Simulation summary

When an O atom (neighbours Ga at 1.90 Å (which has 4 O), Zn at 2.10 Å (4 O), In at 2.22 Å (5 O), In at 2.26 Å (6 O); 2.76 Å from the defect) at an O vacancy (charge +2; the missing O was bonded to 2 In, 1 Ga and 1 Zn; nearest metals Zn at 2.2 Å, In at 2.3 Å, In at 2.3 Å, Ga at 2.9 Å and Ga at 3.2 Å) in amorphous indium gallium zinc oxide with an atomic ratio of In:Ga:Zn = 1:3:2 is calculated with r²SCAN (remark: such values missed their lab check; a learned potential made the glass), the quadrupole coupling C_Q of ¹⁷O is 3.73 MHz and the field-gradient asymmetry η is 0.51.
When SiH2Cl adsorbed on Ni-terminated δ-Ni2Si(100) (axes b < a < c) precovered with 13.4 Si per nm² (surface cell area 1.05 nm²) is calculated with RPBE//rev-vdW-DF2 (remark: the same calculation in rev-vdW-DF2 missed its lab check on clean surfaces; the surface itself rearranges), the formation energy (against SiH4(g), HCl(g) and H2(g)) is -1.18 eV and the change in adsorption energy from the clean surface (positive if weaker) is 0.76 eV.
When the reaction Ni(CH2CHCH2)(Cp)* → Ni(Cp)* + CH2CHCH2* on Al/Ni-terminated NiAl(110) precovered with 4.3 C2H5 per nm² (0.94 nm² cell) is calculated with optB88-vdW//rev-vdW-DF2 (remark: the same calculation in rev-vdW-DF2 missed its lab check on clean surfaces' barriers; the layer rearranges into a higher form than its reference, and a lower one may exist; DFT didn't follow the whole path), the activation barrier from the adsorbed reactant is 1.87 eV and the energy of the transition state relative to the gas-phase reactant is 1.42 eV.
When the reaction (CH3)2NNH2* → CH3N(CH2)NH2* + H* on Ir(111) precovered with 1.9 hfac per nm² (1.61 nm² cell, hfac: hexafluoroacetylacetonate) is calculated with harmonic transition-state theory on RPBE//rev-vdW-DF2 (remark: any barrier to entering the layer is left out; may be too fast, as any rise to the separated fragments isn't counted), the log10 of the reaction probability per collision from the gas (300 °C, if the layer doesn't block it) is -11.8.
We ran r²SCAN on Sn-doped InGaZnO4 (R3m, 4% of Zn sites, 4.9×10²⁰ cm⁻³) (host crystal with unmixed Ga and Zn layers at its undoped r2SCAN lattice constants, regularly spaced neutral dopants, without spin-orbit effects) (remark: not checked against measurements) and found that its Fermi level above the conduction band edge (undoped host with as many electrons in jellium) is 1.140 eV.
We ran DD-RSH-CAM on the Sr(Al) defect in YAG (YAG) (site 16a, first coordination shell 6 × O, average site–O distance 1.92 Å) (remark: this method missed its lab check) and found that its highest stable charge is 1 e and its lowest stable charge is -1 e.
We ran HSE06 on r²SCAN+rVV10 geometries on B4 Al0.67Sc0.33N with 2.08% As occupancy of the anion site (zero external stress, single Al32Sc16N47As SQS cell, concerted ferroelectric switching via layered hexagonal geometry) and found that its computed band gap (at the transition state) is 2.27 eV.
We ran r²SCAN+rVV10 on a gain peak (mostly the N-H stretch of hydrogen-bonded NH bonded to two Si; the lower in wavenumber of 2 such) in the infrared difference spectrum (after less before, reacting groups only, field normal to the surface, 20 cm-1 line width) of the step N-H* + SiHCl3 → N-SiHCl2* + HCl on β-Si3N4(0001) surface terminated with 6.0 NH2 and 6.0 NH per nm² (cell area 1.5 nm²) (remark: not checked against measurements; the product may have lower forms) and found that its infrared intensity gained (per cell, as that of one line of the same height) is 73 km/mol.
We ran LC-ωPBE-D3(BJ)/SMD//B3LYP-D4 on the aqueous cleavage of the Ge-Ge bond of Ge(OH)3-GeH3 (a cluster model of germanium) by water (helped by H3PO4) (3 further explicit waters, etchant at 1 mol/L, associative path) (remark: this method missed its lab check; in ωB97M-V/SMD it lies below a neighboring minimum, so is no barrier from that side) and found that its Gibbs energy of the first transition state relative to the separated reactants (Ge-O forms and H transfer, 25 °C) is 42.8 kJ/mol, its Gibbs energy of the fourth transition state relative to the separated reactants (Ge-Ge breaks and H transfer, 25 °C) is 172.1 kJ/mol and its Gibbs energy of the fifth transition state relative to the separated reactants (2 H transfers, 25 °C) is 160.5 kJ/mol.
When a surface Al atom (bonded to 3 O, and to N of the adsorbate; 0.3 Å above the adsorbate-free surface's top heavy atom) beside intact adsorbed HNEtMe on pristine α-Al2O3(0001) (θ = 0.73 nm⁻²) is calculated with r²SCAN ΔSCF on r²SCAN+rVV10 geometries, the core-level Al 2p3/2 binding-energy shift (relative to the substrate's own line) is -0.49 eV, the initial-state part of the Al 2p3/2 shift (relative to the substrate's own line) is -0.82 eV and the final-state (screening) part of the Al 2p3/2 shift (relative to the substrate's own line) is 0.33 eV.
We ran HSE06 ΔSCF on r²SCAN+rVV10 geometries on a surface Zr atom (bonded to 6 O, and to N of the adsorbate; 1.3 Å below the adsorbate-free surface's top heavy atom) beside intact adsorbed (3-aminopropyl)triethoxysilane on ZrO2(-111) (monoclinic, hydroxylated, bridging OH at 4.5 nm⁻²) (θ = 0.75 nm⁻²) (remark: its lab check passed, but had no case like this; its calibration, in a metal, may not carry over; a bond of the surface opens; less sure for a transition metal in a compound) and found that its core-level Zr 3d5/2 binding energy (from the vacuum level of the adsorbate-free surface, calibrated to one measured line) is 186.31 eV.
When an added F atom (bonded to 2 Al at 1.78 to 1.87 Å with an angle of 132°; 1.8 Å into the amorphous Al2O3 from the interface) at an O vacancy with added F (charge +1; 1.8 Å into the amorphous Al2O3 from the interface) in a stack of amorphous Al2O3/amorphous In3GaZn2O8 heterostructure is calculated with HSE06 (remark: one small model of the interface; includes a wider rearrangement of the stack), the intrinsic-atomic-orbital (IAO) charge of F (ground state) is -0.48 e.
When interstitial H (charge +1; 0.1 Å into the amorphous SiO2 from the interface at the C face (000-1) of 4H-SiC; nearest its centre are H at 0.0 Å, N at 1.0 Å and O at 2.3 Å) in a stack of 4H-SiC substrate with its polar faces covered by nitrided SiO2 is calculated with PBEsol on HSE06 geometries (remark: atoms' shifts narrowly missed their lab check; one small model of the interface), the initial-state O 1s binding-energy shift caused by the defect (one atom 3.4 Å from the defect's centre) is 0.40 eV.
When the reaction Zr-O + HCl → Zr-Cl + H-O of one molecule with one Zr-O bond in Zr2Al2O7 glass (site: one bond selected for low TS energy, length: 2.06 Å, attacked Zr neighbours: 7 O, leaving O neighbours: 1 Al + 2 Zr, angles to the bond at O: 101°, 137°) is calculated with r²SCAN+rVV10 (remark: a learned potential made the glass; other bonds change too; the molecule falls apart with no barrier; the attacked bond doesn't fully break), the zero-point correction to the reaction energy (from the free gas and the empty glass) is 0.17 eV.
We ran r²SCAN ΔSCF on r²SCAN+rVV10 geometries on a surface Ti atom (bonded to 5 N, and to Cl of the adsorbate; level with the adsorbate-free surface's top heavy atom; one of 4 alike) beside the adsorbed product of the step TaCl5 → TaCl4* + Cl* on bare (100) face of TiN (θ = 0.86 nm⁻²) (remark: its lab check passed, but had no case like this; the product may have lower forms) and found that its core-level Ti 2p3/2 binding-energy shift (relative to the substrate's own line) is 0.09 eV, its initial-state part of the Ti 2p3/2 shift (relative to the substrate's own line) is 0.15 eV and its final-state (screening) part of the Ti 2p3/2 shift (relative to the substrate's own line) is -0.06 eV.
When SiCl4 at Si-terminated MoSi2(112) (tetragonal polymorph) precovered by 2.4 (CH3)3CN per nm² (surface cell area 1.65 nm²) is calculated with RPBE//rev-vdW-DF2 (remark: the same calculation in rev-vdW-DF2 missed its lab check on clean surfaces; the clean surface's cell may differ in width), the change in adsorption energy from the clean surface (positive if weaker) is 0.09 eV.